Ga2Al2SiO8 (C2/m) (+1.6% biaxial strain in the (001) plane) was studied in PET-MAD-S 1.6 (machine-learned potential), where its volume equals 10.1 Å³ per atom. TaTiS3Te (P3m1) was studied in r2SCAN, where its density of states within about 0.2 eV of the Fermi level equals 0.674 states/eV per atom. Within MACE-MPA-0 (machine-learned potential), GeTeSe4 (Cmmm) is found to have a volume of 27.9 Å³ per atom. β-cuprous chloride (+0.5% biaxial strain in the (0001) plane) was studied in GFN1-xTB (tight binding), where its lowest optical phonon at the zone centre (negative if imaginary) equals 50.48 cm⁻¹. Ni2InSn (P4mm) (at 4 GPa) was studied in PBEsol, where its volume equals 15.5 Å³ per atom. Within HSE06@PBE, Cs2CdPbBr6 (P4/mmm) (+3% biaxial strain in the (100) plane, other dimensions held) is found to have a calculated band gap of 1.54 eV. Within PBE, NbPtNi (Imm2) (on the lattice of VPtNi) is found to have a density of states within about 0.2 eV of the Fermi level of 0.594 states/eV per atom and a mean Fermi velocity of 5.193 10⁵ m/s. A sheet of Sb2STe2 (+2.25% biaxial strain in its plane) was studied in PBE+D2 (remark: doubtful: the k-points may have missed a band edge, or a crossing of bands), where its electron affinity equals 5.05 eV.